Simulation summary

- Pr-Ru-Sn compound PrRuSn (Pnma), (100)-oriented surface, terminated by Pr over Ru: r2SCAN work function 2.63 eV
- stannite Cu2CdSnTe4, Li substituting for Cd: HSE06 (0/-) acceptor level above the valence band 0.04 eV, (0/-) acceptor level below the conduction band 0.67 eV